Calculated properties

Task: estimate the r2SCAN result for MnPt7 (Fm-3m).
Answer: net magnetization 0.00 μB/atom

Q: What does r2SCAN give for Sc2Cr4Zn3C3 (scandium chromium zinc carbide) (C2/c)?
A: The net magnetization is 0.00 μB/atom.